Compound	Symmetry	Theory	Remark	Highest-frequency Γ mode without LO–TO splitting [cm⁻¹]
ZrPt<sub>2</sub>Se<sub>6</sub>	P-3m1	rVV10	without LO-TO splitting	245